With hybrid DFT (HSE06), we obtain for rhombohedral Gd2O3 (gadolinium oxide) (R-3m, rhombohedral) a calculated bandgap of 4.7 eV. As measured, Gd2O3 (Ia-3) has a band gap of 5.3 eV (approximate). Calculations on tetragonal In3TlP4 (I-42m, tetragonal) with r2SCAN+rVV10 yield a calculated bandgap of 0.6 eV.